{"compound": "Al2Ga3Sb2As3", "space_group": "Cm", "method": "DFT-r2SCAN", "remark": "doubtful", "ε(0)": 13.1}
{"compound": "InGaAl4P2Sb4", "space_group": "Cm", "method": "GAM", "remark": "doubtful", "ε(0)": 14.6}
{"compound": "Ba6MoWO12", "space_group": "R-3", "method": "DFT-PBEsol", "ε(0)": 18.6}
{"compound": "BaSrMgAs2", "space_group": "Cm", "method": "DFT-r2SCAN", "ε(0)": 15.2}